First-principles data

the gas-phase dissociative ionization e⁻ + Zn(OMe)2 → Zn(OMe)⁺ + OCH3 + 2 e⁻
functional: B2GP-PLYP-D3(BJ)//ωB97X-D3(BJ)
remark: not checked against measurements
thermochemical threshold E$_{th}$(0 K): 11.90 eV

monatomic F adsorbed on the (100) face of germanium (2×1 reconstruction, one OH and one H per surface dimer, every OH along the same edge of the dimer row), at an adsorbate coverage of 0.78 per square nanometre
functional: r2SCAN+rVV10
remark: not checked against measurements; a bond of the surface opens
ΔE$_{ads}$ (negative means binding): -3.40 eV
energy of adsorption from half an isolated F$_{2}$ molecule: -2.54 eV

CH$_{3}$CNHCH$_{3}$* → CH$_{3}$CNHCH$_{2}$* + H* on Ru(10-15)
functional: rev-vdW-DF2
TS C···H distance (bond cleavage): 1.48 Å
absolute value of the transition-state imaginary frequency, frozen slab: 940 cm⁻¹
net Bader charge of the adsorbate at the transition state: -0.28 e
E$_{ZPE}$(TS) − E$_{ZPE}$(IS): -0.16 eV

the reaction AlH(Cp)* → Al(Cp)* + H* on Al-terminated Al3Ta(110)
functional: harmonic transition-state theory on RPBE//rev-vdW-DF2
remark: the saddle is mainly another motion than the bond's breaking
log10 of the forward rate coefficient in s⁻¹ at 200 °C: 6.8
log10 of the forward rate coefficient in s⁻¹ at 300 °C: 8.0
log10 of the forward rate coefficient in s⁻¹ at 400 °C: 8.8

isolated system of one neutral antimony atom and one neutral platinum atom, lowest state found, referenced to the free atoms
functional: scalar-relativistic r2SCAN
remark: not checked against measurements
potential energy of interaction with the atoms 0.9 Å apart: 505.6 eV
potential energy of interaction with the atoms 1 Å apart: 320.3 eV
potential energy of interaction with the atoms 1.1 Å apart: 205.5 eV

amorphous InGaZnO_x (In/Ga/Zn molar ratio 10/1/1), Ga atom (bonded to 4 O; 3.44 Å from the defect) at interstitial H (charge -1; as H on metal; nearest metals In at 1.9 Å, In at 2.3 Å, In at 2.9 Å, Ga at 3.1 Å and Ga at 3.4 Å)
functional: LAK on r2SCAN geometries
remark: such values missed their lab check; a learned potential made the glass; usually not the lowest form at this charge
NQCC C_Q for Ga-71: -10.0 MHz

zinc-blende Si$_{0.5}$Ge$_{0.5}$, calcium interstitial defect (Ca$_{\mathrm{i}}$), ordered alloy, lowest-energy configuration along the migration path
functional: r2SCAN
remark: not checked against measurements
ΔV$_{rel}$ (q = +2, E$_{F}$ = E$_{V}$): 27.7 Å³
relaxation volume ΔV$_{rel}$ of the +2 charge state, Fermi energy at the conduction band edge: 22.1 Å³

polar orthorhombic (Pca21) ZrO2 with La on 6.25% of the cation sites, Si on 3.12% of the cation sites and compensating vacancies on 1.56% of the O sites, stress-free, one quasi-random Zr29La2SiO63 cell, single domain, axis 1 the long one and 3 along the polarization as counted from fluorite
functional: HSE06
remark: not checked against measurements; the polar phase is strongly distorted; uncertain, as one strain is very soft
piezoelectric coefficient d$_{33}$: -1.0 pm/V
piezoelectric coefficient d$_{31}$: -5.4 pm/V
piezoelectric coefficient d$_{32}$: -3.3 pm/V
piezoelectric coefficient d$_{15}$: 8.6 pm/V
piezoelectric coefficient d$_{24}$: 24.7 pm/V

TaF$_{5}$(g) + 13/4 SiH$_{3}$CH$_{3}$(g) → TaSi$_{2}$(s) + 5/4 SiF$_{4}$(g) + 13/4 H$_{2}$(g) + 13/4 CH$_{4}$(g)
functional: r2SCAN+rVV10//rev-vdW-DF2
remark: this method missed its lab check, putting depositions too far uphill
electronic energy of reaction: -3.95 eV
Δ$_{r}$G at 200 °C, p$_{i}$ = 1 bar for every gas: -5.29 eV
Δ$_{r}$G at 300 °C, p$_{i}$ = 1 bar for every gas: -5.58 eV
Δ$_{r}$G at 400 °C, p$_{i}$ = 1 bar for every gas: -5.87 eV

a-WO$_{3}$ surface (4.1 OH nm⁻²) representing the native oxide of tungsten, reaction O-H* + MoO2Cl2 → O-MoO2Cl* + HCl at a full inhibitor layer of (dimethylamino)trimethylsilane (bound by SiMe3(NMe2) + H* → SiC3H9* + C2H7N; 2.7 per nm²), less one molecule per cell,, slab cell with a surface area of 1.46 nm²
functional: HSE06-D3(BJ)//r2SCAN+rVV10
remark: not checked against measurements; one patch of a glass that a learned potential made
apparent barrier (transition state vs. separated reactants): 0.71 eV
activation energy from the adsorbed state: 1.60 eV
change in transition-state energy due to the inhibitor (inhibited − uninhibited, most favorable site on each): 1.03 eV
energy of the adsorbed products relative to the separated reactants: 0.26 eV
energy of the separated products relative to the separated reactants: 0.60 eV

H$_{2}$(ads) → 2 H(ads) on Mo(110) covered with 4.5 N(CH$_{3}$)$_{2}$ nm⁻², lateral cell area: 1.12 nm²
functional: rev-vdW-DF2
remark: this method missed its lab check on clean surfaces' barriers; the layer rearranges into a higher form than its reference, and a lower one may exist; no saddle, as the path falls straight to the products
peak energy of the proposed pathway relative to the adsorbed products at infinite separation: 1.40 eV
maximum energy along the proposed reaction path, relative to the gas-phase reactant: -0.02 eV

ferroelectric orthorhombic hafnium oxide, silicon-silicon pair (Si$_{\mathrm{Hf}}$–Si$_{\mathrm{Hf}}$), q = 0, point group C1
functional: RPBE at r2SCAN's lattice
mean distance from Si to 2 O neighbours (for the defect's Si with the shorter distance to its nearest O, 96-site cell): 1.715 Å
mean distance from Si to 3 O neighbours (for the defect's Si with the longer distance to its nearest O, 96-site cell): 1.766 Å

4H-silicon carbide, oxygen-phosphorus pair (O$_{\mathrm{C}}$–P$_{\mathrm{Si}}$), 4H polytype, charge +2, spin 1/2, on the hexagonal site of C and the quasi-cubic site of Si, about Cs symmetry, nucleus: P with 3 C at 1.78 to 1.79 Å, part of the defect and with the most spin
functional: HSE06
remark: the isotropic part lacks core polarization
A$_{iso}$(³¹P): 871 MHz
anisotropic part of the ³¹P hyperfine tensor, (A∥ − a$_{iso}$)/2: 220 MHz

atomic F adsorbed on bare amorphous InGaZnO4, coverage 0.86 per nm²
functional: r2SCAN+rVV10
remark: one small patch, and a learned potential made the glass
E$_{def}$,surf: 2.05 eV
adsorbate-slab interaction energy, excluding deformation energies: -4.88 eV
nonlocal correlation contribution to the adsorption energy (dispersion): -0.09 eV
ZPE change on adsorption: 0.05 eV
largest harmonic wavenumber of the adsorbed species: 584 cm⁻¹

reaction Hacac* → acac* + H* on Al/Co-terminated CoAl(110), Hacac: acetylacetone (enol), acac: acetylacetonate
functional: rev-vdW-DF2
remark: this method missed its lab check
forward activation barrier from the adsorbed reactant: 0.23 eV
TS energy vs. gas-phase reactant: -1.31 eV

one B atom filling a monovacancy 2.2 Å beneath the W(110) surface, boron relaxes away from the ideal site
functional: rev-vdW-DF2
B z-coordinate relative to the top atoms of the clean slab (positive towards vacuum): -2.20 Å
displacement Δr of B from its nominal lattice site: 0.88 Å
nearest B–W separation: 2.20 Å
q$_{Bader}$(B): -0.67 e
maximum host-atom displacement Δr$_{max}$: 0.11 Å

Zn,O-codoped wurtzite GaN with 4.17% of the cation sites occupied by Zn and 4.17% of the anion sites by O, zero pressure, one Ga$_{46}$Zn$_{2}$N$_{46}$O$_{2}$ SQS
functional: LDA
remark: the same calculation in r2SCAN+rVV10 missed its lab check
ε$_{∞}$,⊥: 5.63
extraordinary component of the high-frequency dielectric tensor, E ∥ c: 5.80

the gas-phase dissociative electron attachment e⁻ + TiClBr3 → TiBr3 + Cl⁻
functional: PBE0-D3(BJ)//ωB97X-D3(BJ)
remark: not checked against measurements
thermochemical threshold E$_{th}$(0 K): 0.28 eV

ordered Hf$_{0.5}$Zr$_{0.5}$O$_{2}$ [P2$_{1}$], aluminum interstitial defect (Al$_{\mathrm{i}}$), atomically ordered alloy
functional: r2SCAN with HSE06 band edges
remark: a lower state may be missing; a charge may not be stable; the host's gap may be too narrow; the carriers probably lie mostly on the host's atoms
(+1/0) charge transition level above the VBM: 4.71 eV
donor ionization energy (+1/0): 0.99 eV
acceptor ionization energy (0/-1): 4.92 eV
(0/-1) charge transition level below the CBM: 0.79 eV

gas-phase reaction ZrEt4 → ZrHEt3 + C2H4
functional: ωB97M-V//PBE0-D3(BJ)
remark: not checked against measurements
ΔrH(298 K): 115.0 kJ mol⁻¹
reaction Gibbs energy, Δ$_{r}$G, at T = 298 K and p = 1 bar: 78 kJ mol⁻¹
reaction Gibbs energy, Δ$_{r}$G, at T = 500 K and p = 1 bar: 49 kJ mol⁻¹
reaction Gibbs energy, Δ$_{r}$G, at T = 700 K and p = 1 bar: 20 kJ mol⁻¹

gas-phase reaction SiF3(NHtBu) → SiF3(NH2) + Me2C=CH2
functional: transition-state theory on ωB97M-V//PBE0-D3(BJ)
remark: not checked against measurements
common logarithm of the unimolecular rate coefficient in the high-pressure limit (s⁻¹), 200 °C: -17.4
common logarithm of the unimolecular rate coefficient in the high-pressure limit (s⁻¹), 300 °C: -12.0
common logarithm of the unimolecular rate coefficient in the high-pressure limit (s⁻¹), 400 °C: -8.1

substitutional P at the Ir site 0.3 Å below the Al/Ir-terminated IrAl(110) surface, phosphorus relaxes away from the ideal site
functional: rev-vdW-DF2
P z-coordinate relative to the top atoms of the clean slab (positive towards vacuum): 1.28 Å
displacement Δr of P from its nominal lattice site: 2.01 Å
nearest P–Ir separation: 2.28 Å
nearest P–Al separation: 2.54 Å
q$_{Bader}$(P): -0.71 e
maximum host-atom displacement Δr$_{max}$: 0.16 Å

isolated slab with 8 metal-atom layers built from bulk P42/nmc ZrO$_{2}$ in the (112) orientation, indexing cell 3.6 Å × 3.6 Å × 5.2 Å, HF uptake of 1 per 37 Å² per side
functional: LDA on r2SCAN+rVV10 geometries
remark: not checked against measurements
E(parent bulk) − E(monoclinic P21/c bulk): 54.7 meV per cation

bare, unpassivated (100) TiN, N atom (bonded to 2 C and Ta; N-C 1.44 to 1.46 Å, N-Ta 2.05 Å) of intact adsorbed Ta(NMe2)5, surface concentration Γ = 0.86 nm⁻²
functional: r2SCAN on r2SCAN+rVV10 geometries
Q$_{Bader}$ of N (ground state): -1.22 e

Cl at the coincidence interface of Cu(111) with two sheets of graphene, one solute atom per 0.66 nm², matched at 12:13 surface cells, rotated by 16.1°, graphene strained by -1.5% and -1.5%
functional: RPBE+D4
remark: the same calculation in r2SCAN missed its lab check; an idealized interface, with no sites tried inside the graphene
Rice-Wang embrittlement energy per solute atom, signed negative for embrittlers and positive for cohesion enhancers, solute ending up on the Cu fracture surface: -1.57 eV

OH-terminated α-quartz SiO$_{2}$(0001) with 9.7 OH nm⁻² as geminal silanols, F atom (bonded to B; one of 3 alike) of intact adsorbed BF3, surface concentration Γ = 0.70 nm⁻²
functional: PBEsol ΔSCF on r2SCAN+rVV10 geometries
remark: its lab check passed, but had no case like this
binding energy E$_{b}$ of the fluorine 1s level with respect to the vacuum level of the surface without adsorbates (calibrated to one measured line): 691.85 eV

silicon dangling bond back-bonded to three oxygen atoms near the interface of SiO$_{2}$ with Si$_{0.75}$Ge$_{0.25}$(001) coherently strained to Si, 3.6 Å into the amorphous SiO2 from interface 2, total charge 0, reaction: Si• + HCl → Si-Cl + H
functional: r2SCAN+rVV10
remark: one path at one site in one model; the released atom ends up bonded, not free; an end point may not be fully relaxed; not checked against measurements
final-state energy relative to the isolated neutral dangling bond and gas-phase HCl: -1.87 eV
reaction energy referenced to isolated reactants, with the products fully separated: -0.62 eV

adsorbed BHI2 on Cu(111)
functional: r2SCAN+rVV10//rev-vdW-DF2
remark: the same calculation in rev-vdW-DF2 missed its lab check; some starts fell apart, so it may be short-lived
binding energy to the surface (negative if bound): -0.88 eV
ΔE$_{form}$ with HI, BH$_{3}$ and H$_{2}$ gases as the energy reference: -2.14 eV

amorphous Si$_{3}$N$_{4}$ with NH$_{2}$ and NH surface densities of 4.3 and 4.3 nm⁻², etch step (*N)SiF3 + HF(g) + H2O(g) → *NH + H2O(g) + SiF4(g) (HF breaking the last Si-N back bond, with H2O as the proton's relay; once the site has reacted with 2 HF; the site also has a dative bond to *NH2), pentacoordinate Si, starting bonds 1.61/1.61/1.63 Å to F and 1.72/2.15 Å to N, dissociation of the 1.72 Å bond, 1.16 nm² per cell
functional: HSE06-D3(BJ)//r2SCAN+rVV10
remark: r2SCAN+rVV10 missed its lab check on barriers; a higher saddle may lie on the way; its edge-sharing tetrahedra may be unusually reactive; one patch of a glass that a learned potential made; one site of one small amorphous model; the surface is metastable, as it has a lower form
activation barrier relative to the adsorbed reactants: 1.48 eV
E(TS) − E(separated reactants): 0.39 eV
E(TS) − E(adsorbed products): 2.11 eV
overall reaction barrier, taken as the greatest climb from any state to a later one on the energy profile including desorption: 1.48 eV

amorphous Si$_{2}$N$_{2}$O surface terminated with 1.7 NH$_{2}$, 3.4 OH and 3.4 NH groups per nm², reaction O-H* + MoF6 → O-MoF5* + HF, in-plane cell area 1.18 nm², pressure of the gas 10 Pa
functional: transition-state theory on r2SCAN+rVV10
remark: this method missed its lab check on sticking probabilities; its edge-sharing tetrahedra may be unusually reactive; one patch of a glass that a learned potential made; the slab has a lower form
lg(k$_{rev}$/s⁻¹), T = 250 °C: 5.2
base-10 logarithm of the reactive sticking coefficient, 250 °C: -0.6

polar orthorhombic (Pca21) Hf$_{0.5}$Zr$_{0.5}$O$_{2}$ with Ti on 18.8% of the cation sites, no applied stress, Hf$_{13}$Zr$_{13}$Ti$_{6}$O$_{64}$ quasirandom supercell (one configuration), homogeneous reversal via polar-spacer layer interchange
functional: LDA
remark: not checked against measurements
ferroelectric switching energy barrier: 85.9 meV per formula unit
reaction energy of polarization switching, E$_{final}$ − E$_{initial}$, without dopant rearrangement: -2.5 meV per formula unit
P$_{sp}$ (half the switching charge along c): 57.9 μC/cm2

WCl$_{5}$ adsorbed on the clean, buckled-dimer Si(100)-p(2×2) surface, undissociated, 0.85 molecules/nm²
functional: HSE06-D3//r2SCAN+rVV10
remark: the same calculation in r2SCAN+rVV10 missed its lab check; at best metastable, as a reacted form is lower in r2SCAN+rVV10
ΔE$_{ads}$ (negative means binding): -3.78 eV